| Formula | Case | Theory | ²⁷Al C_Q [MHz] | N↑ − N↓ in the atom's Voronoi cell [electrons] |
|---|---|---|---|---|
| wurtzite aluminum nitride | aluminum-site strontium, charge 0, spin 1/2, about Cs symmetry, nucleus: Al with 4 N at 1.86 to 1.93 Å, 1.93 Å from the atom with the most spin | r2SCAN on HSE06 geometries | 8.58 | -0.001 |